Computed values

According to BEEF-vdW, FePt5 (P4/mmm, #123) has an enthalpy of formation of -0.1 eV/atom.

According to r2SCAN meta-GGA, Mo7Co6 (R-3m) has a density of states within about 0.4 eV of the Fermi energy of 0.971 states/eV per atom.

At the DFT (PBEsol) level, MnFe6Ni7 (P4/mmm) shows a magnetization M of 1.4 μB per atom.

At the r2SCAN meta-GGA level, MgPt4PdSb (P4/mmm, #123) shows an enthalpy of formation of -0.5 eV/atom.

According to SevenNet-0 (machine-learned potential), La10Ag8LiZn (I4/mmm, #139) has a C44 of 9.82 GPa, a VRH Poisson's ratio of 0.413, a longitudinal wave velocity of the polycrystalline aggregate of 2.922 km s⁻¹, a S-wave velocity of the polycrystalline material of 1.124 km s⁻¹ and a Debye temperature from elastic constants of 124.8 K.

At the r2SCAN+D3(BJ) level, InGaO3 (Cmc2_1, #36) shows an orientationally averaged effective hole mass (harmonic average) of 1.460 m₀.

At the r2SCAN meta-GGA level, La2C2As4ClF (Pm, #6) shows an enthalpy of formation of -0.8 eV/atom.

According to r2SCAN meta-GGA, Ag2HgGeSOTe2 (P1, #1) (remark: doubtful: it relaxed to a cell whose proportions differ from the given one's by over 8%) has a computed band gap Eg of 0.1 eV.

According to DFT (PBEsol), TiReCo4 (F-43m, #216) has an enthalpy of formation of -0.1 eV/atom.

At the HSE06 hybrid DFT level, Ca2Nb2O7 (C2/m, #12) shows a unit-cell parameter a of 6.749 angstrom, a lattice parameter b of 9.712 angstrom, a length of lattice vector c of 5.486 angstrom, a ρ of 3.558 g/cm³, an average nearest-neighbour interatomic distance of 1.931 angstrom and a lattice angle β of the conventional cell of 101.2 °. In experiments on Ca2Nb2O7 (phase not stated), the density is 4.496 g/cm³ (from XRD lattice parameters).

According to GW (G0W0 from LDA), half-Heusler ZrPdPb (F-43m) has a computed band gap Eg of 0.6 eV.

At the MN15-L level, Mo2InGaO8 (Imm2) (at 7.5 GPa) shows a density of states within about 0.4 eV of the Fermi energy of 0.191 states/eV per atom, a spin polarization near EF of 99.27 % and a largest local spin magnetic moment μ_spin of 1.412 Bohr magnetons.

According to DFT (PBEsol), cinnabar-type CdTe (under +1.2% shear between [11-20] and [0001]) has an energy at which optical absorption first reaches 10 per micrometre of 2.088 eV, an optical reflectance for 589 nm light of 42.98 %, a n at 589 nm of 4.751, an extinction coefficient κ (λ = 589 nm) of 0.504, a n at 193 nm of 1.081 and an extinction coefficient κ (λ = 193 nm) of 1.967. Experiment gives unstrained CdTe (F-43m) a refractive index of 2.67 (at 2000 nm).

At the RPA@PBEsol level, MnFeRhGe (F-43m) (remark: doubtful: it includes the strain energy of another functional's geometry) shows an enthalpy of formation of -0.3 eV/atom.

According to vdW-DF, Al2RuCu2 (I4/mmm, #139) (at the lattice parameters of Al2CoCu2) has a density of states within about 0.2 eV of the Fermi energy of 0.280 states/eV per atom.

According to B1WC, InAl3S4 (P63mc) has a computed minimum direct band gap of 3.115 eV and a median optical transition energy of 6.692 eV.

At the HSE06 hybrid DFT level, Ga2SeTe2 (Imm2, #44) (uniaxial strain ∥ [100]: +1.5%) shows a volume per atom of 31 Å³ per atom.

At the r2SCAN meta-GGA level, InAlNSb (P3m1, #156) shows a volume per atom of 22 Å³ per atom.

According to HSE06+D3(BJ), Zr3Se2 (I4/mmm) (at 4.5 GPa) has a computed band gap Eg of 0.0 eV.

At the DFT-LDA level, Cu2ZnGeS2Te2 (C2, #5) (remark: doubtful: it includes the strain energy of another functional's geometry) shows an enthalpy of formation of -0.3 eV/atom.

According to r2SCAN meta-GGA, MgLa3Fe (Pm-3m, #221) has an enthalpy of formation of 0.1 eV/atom.

According to HSE06+D3, HfZrSn2S8 (P2/m, #10) (under +4.5% shear between [100] and [010]) has a computed band gap Eg of 1.1 eV.

According to PET-OMAD-S+D3(BJ) (machine-learned potential), Sr3Ca3As4Bi2 (P-62m) has a lowest optical-branch frequency at the BZ center (negative for an imaginary mode) of 52.88 1/cm.

At the MS-B86bl level, HfTi3Sn2 (P-3m1) shows an enthalpy of formation of -0.4 eV/atom.

According to HSE06 hybrid DFT, IrSbP (P2_1/c, #14) has a shortest bond length from Ir to its first coordination sphere of 2.346 angstrom and a longest Ir–neighbour distance in the first coordination sphere of 2.823 angstrom.

According to DFT (PBEsol), Mg2In2O5 (P6_3/mmc, #194) (remark: without LO-TO splitting) has a highest-frequency Γ mode without LO–TO splitting of 671 1/cm.

At the r2SCAN meta-GGA level, Y2Mn2Ga2C (C2/m) shows a unit-cell parameter a of 11.27 angstrom, a lattice parameter b of 3.836 angstrom, a length of lattice vector c of 7.197 angstrom, a ρ of 5.817 g/cm³, an average nearest-neighbour interatomic distance of 2.283 angstrom and a lattice angle β of the conventional cell of 126.3 °.

At the PET-MAD-S 1.6 (machine-learned potential) level, Ag3HfF7 (R3m) shows an isotropic shear modulus μ (Hill approximation) of 14.87 GPa, an E_Hill of 41.16 GPa, a C11 of 75.64 GPa, a C12 of 41.80 GPa, a C13 of 53.09 GPa and a C33 of 98.98 GPa.

According to DFT (PBEsol), La6Co2Pd (P-31c, #163) has a longitudinal wave velocity of the polycrystalline aggregate of 2.388 km s⁻¹, a S-wave velocity of the polycrystalline material of 1.261 km s⁻¹ and a Debye temperature from elastic constants of 135.1 K.

According to r2SCAN-L, PICl6 (P-42_1m, #113) has a computed band gap Eg of 2.2 eV.

According to DFT (PBEsol), Cs2CdTiO4 (I-4, #82) has an average electron effective mass of 0.56 m₀.

At the r2SCAN+rVV10 level, Bi7SbS12 (Pm, #6) (remark: doubtful: it includes the strain energy of another functional's geometry) shows an enthalpy of formation of -0.5 eV/atom.